RaHCl (space group P4/nmm) by hybrid DFT (HSE06) -> computed band gap 4.62 eV
Mn3Ge5Br16 (space group Cm) by r2SCAN+U+rVV10 -> magnetisation 0.083 T
VScAc2O6 (space group P21/c) by r2SCAN+U -> mean Bader charge (Sc) 2.05 e, mean Bader charge (Ac) 2.26 e, mean Bader charge (V) 1.94 e, mean Bader charge (O) -1.42 e
CsCa(N3)3·H2O (space group P-1) by DFT (r2SCAN) -> hole mass (at 17° from [1−10]) 3.5 m_e, hole mass (at 15° from [101]) 11 m_e, hole mass (at 15° from [11−1]) 26 m_e
Al5CuIrBa (space group Imm2) by DFT (r2SCAN) -> absorption of a small sphere in water (400 to 700 nm) 18 μm²/μm³, absorption of a small sphere in water (700 to 1350 nm) 4.8 μm²/μm³
Ta2WMo8 (space group C2/m) by DFT (r2SCAN) -> unscreened plasma energy of free electrons 6.73 eV, least unscreened plasma energy over polarisations 6.46 eV, lowest plasmon 10.93 eV, plasmonic quality −ε1/ε2 at 633 nm 0.03, sunlight absorbed by an opaque piece 34 %, daylight through a 10 nm film 15 %
CrIn2Br4 (space group I4/mmm) by hybrid DFT (HSE06) -> sizes of the largest moments within atomic spheres (Cr) 3.59 μB
Ga12AgLa4 (space group Im-3m) by DFT (r2SCAN) -> electrons per atom (filled shells, Ga 4s) 1.1, band centre from the Fermi level (filled shells, Ga 4s) -5.90 eV, electrons per atom (filled shells, Ga 4p) 1.9, band centre from the Fermi level (filled shells, Ga 4p) -2.93 eV
Sn2Pd5Y (space group Immm) by DFT (r2SCAN) -> volume 18.9 Å³/atom
Hf2TeSe3 (space group P-3m1) by r2SCAN+rVV10 -> elastic constant (C11) 114 GPa, elastic constant (C12) 22.5 GPa, elastic constant (C13) 7.9 GPa, elastic constant (C33) 34.1 GPa, elastic constant (C44) 10.6 GPa, elastic constant (C14) 3.2 GPa
lead metasilicate (space group P2/c) by DFT (r2SCAN) -> nearest neighbours (Si–O) 1.60 Å, nearest neighbours (Pb–O) 2.26 Å
SnAgGe2Se4 (space group Fmm2) by DFT (r2SCAN) -> plasma frequency 3.06 eV, rms Fermi velocity 5.15 ×10⁵ m/s, resistivity times mean free path 28.5 ×10⁻¹⁶ Ω m², lowest plasma frequency 2.90 eV, highest plasma frequency 3.19 eV, resistivity times mean free path along best axis 25.6 ×10⁻¹⁶ Ω m²